Calculations on a Si atom (in C4H13N2Si; bonded to H and 2 N, and to N of the surface) of the adsorbed product of the step N-H* + SiH(NMe2)3 → N-SiH(NMe2)2* + HNMe2 on AlN(10-10), with one NH2 on each top Al and one H on each top N (coverage 1.08 per nm²) with r2SCAN+rVV10 (remark: the product may have lower forms) yield a Si–H bond length of 1.49 Å, a minimum bond distance r_min(Si–N) of 1.72 Å, a largest bonded Si–N distance of 1.73 Å, a distance from adsorbate Si to the bonded surface N atom of 1.71 Å and a vertical position with respect to the top non-H surface atom prior to adsorption of 1.6 Å.
Calculations on the reaction Ni(acac)2(g) + 12 N2O(g) → Ni(s) + 6 CO2(g) + 4 CO(g) + 7 H2(g) + 12 N2(g) (acac: acetylacetonate) with ωB97M-V with measured sublimation enthalpies (remark: this method missed its lab check) yield a heat of reaction at 298 K (ΔH) of -31.82 eV.
Calculations on Ir_{Ga} in zinc-blende gallium monoarsenide in F4̄3m (neutral, 1e20 defects/cm³) with PBEsol (partly with r2SCAN force constants) + T-matrix and Boltzmann transport (remark: the same calculation in r2SCAN missed its lab check; rough, as its electronic state depends on the k-points; the force constants are rough; sensitive to a small gap between the defect's levels) yield a phonon thermal conductivity at room temperature with the defect's mass mismatch but unchanged force constants of 22.4 W/m·K and a lattice thermal conductivity κ_L at room temperature including only the force-constant perturbation of the defect of 14.8 W/m·K.
Calculations on the reaction Zr(tfac)2* + F* + Htfac(g) → Zr(tfac)3* + HF(g) (tfac = trifluoroacetylacetonate) at the added Zr atom (originally bonded to 6 F) on β-ZrF4(100) with one added ZrF4 unit (1.54 nm² cell) with rev-vdW-DF2//r2SCAN+rVV10 (remark: not checked against measurements; crowded by its periodic images) yield a reaction energy of ligand uptake of 0.03 eV.
With LAK on r2SCAN geometries, we obtain for an O atom (bonded to 3 In; 3.56 Å from the defect) at an O vacancy (charge 0; the missing O was bonded to 2 In and 1 Ga; nearest metals Ga at 1.5 Å, In at 1.9 Å, In at 2.4 Å, In at 3.2 Å and Ga at 3.3 Å) in amorphous oxide of In and Ga in the atomic ratio 2:1 (remark: such values missed their lab check; a learned potential made the glass) a C_Q (e²qQ/h) of ¹⁷O of 5.88 MHz.
With one-shot HSE06 on r2SCAN+rVV10 orbitals and geometries, we obtain for a free-standing (001) film of 6 cation layers cut from monoclinic (P21/c) HfO2 (2×1 cell, bare, doped with 1 La for Hf and 1 F for O per 53 Å² cell, dopants in the second cation layer) (remark: not checked against measurements; includes a lasting rearrangement of the host; the k-mesh can miss a band edge) an ionisation energy at the face closer to the dopants of 8.25 eV, an ionisation potential of the surface furthest from the dopants of 8.02 eV, an E_vac − E_CBM at the surface near the dopants of 3.02 eV, an electron affinity of the far surface of 2.78 eV and a theoretical E_gap (counting any surface states) of 5.23 eV.
Calculations on the reaction O-H* + (O)2ZrCl2* → (O)3ZrCl* + HCl (later ligand exchange; following O-H* + ZrCl4 → O-ZrCl3* + HCl and then O-H* + O-ZrCl3* → (O)2ZrCl2* + HCl; the grafted Zr is bonded to two O and one OH of the surface) on OH-terminated α-Al₂O₃(0001) with a bridging-OH coverage of 15.3 per nm² (1.37 nm² cell) with HSE06-D3(BJ)//r2SCAN+rVV10 (remark: r2SCAN+rVV10 missed its lab check on barriers; a higher saddle may lie on the way; other bonds change too; the products lie above the transition state; the saddle covers only part of the step) yield an E_a of 1.22 eV and an overall activation energy, largest rise from any state to a later one, with desorption included of 1.57 eV.
Calculations on a vanadium interstitial defect in hexagonal zirconium boride in P6/mmm with RPBE on r2SCAN geometries (remark: not checked against measurements; may not be converged with the cell's size) yield a solution energy of V relative to bulk V of 9.78 eV.
With r2SCAN+rVV10, we obtain for the band of the rock of CH3 bonded to N (mixed with the antisymmetric deformation of CH3 bonded to N; the highest in wavenumber of 3 such; one mode per cell) at the reacting site after the step N-Hf(NH2)(NMe2)2* + NH3 → N-Hf(NH2)2(NMe2)* + HNMe2 (earlier: Hf(NMe2)4 binds at N-H and loses NMe2 as HNMe2, then NH3 replaces the grafted group's NMe2 with NH2, releasing HNMe2) on β-Si3N4(0001) with 6.0 NH2 and 6.0 NH per nm² (1.5 nm² cell) (remark: not checked against measurements; the product may have lower forms) a surface-normal component of the infrared intensity per cell of 5.4 km/mol.
With r2SCAN+rVV10, we obtain for a C atom (bonded to H and 2 C, and to Rh of the surface; one of 4 alike) of intact adsorbed RuCp2 on clean Rh(111) surface (coverage 1.01 per nm²) (remark: partly dissociated, with a bond stretched by over 18%; at best metastable, as a reacted form is lower) a C–H bond length of 1.09 Å, a shortest C-C bond distance of 1.47 Å, a C-C bond length (max) of 1.48 Å, a distance from adsorbate C to the bonded surface Rh atom of 2.06 Å and a vertical position with respect to the top non-H surface atom prior to adsorption of 2.0 Å.
Calculations on a Zr atom (in C7H12NOZr; bonded to O, N and 5 C, and to 2 O of the surface) of the adsorbed product of the step O-Zr(C5H5)(NMe2)2* + H2O → O-Zr(C5H5)(NMe2)(OH)* + HNMe2 (earlier: ZrCp(NMe2)3 binds at O-H and loses NMe2 as HNMe2) on a-InGaZnO₄ with OH coverage of 6.9 nm⁻² (coverage 0.86 per nm²) with r2SCAN+rVV10 (remark: one small patch, and a learned potential made the glass; the surface is metastable, as it has a lower form; the product may have lower forms) yield a Zr–O bond length of 1.98 Å, a Zr–N bond length of 2.40 Å, a minimum bond distance r_min(Zr–C) of 2.56 Å, a largest bonded Zr–C distance of 2.59 Å, a minimum Zr–O bond distance to the substrate of 2.08 Å and a d_max(Zr–O) to the surface of 2.11 Å.
Calculations on the band of the antisymmetric N-C stretch of CH3 bonded to N (3 modes per cell) at the reacting site after the step Zn-O-H* + Hf(NMe2)4 → Zn-O-Hf(NMe2)3* + HNMe2 (earlier: ZnMe2 binds at O-H and loses Me as CH4, then H2O replaces the grafted group's Me with OH, releasing CH4) on alpha-cristobalite SiO₂ (101) surface carrying 4.9 × 10¹⁴ single silanols/cm² (1.6 nm² cell) with rev-vdW-DF2 (remark: the product may have lower forms) yield an average bond length for the stretching mode of 1.460 Å.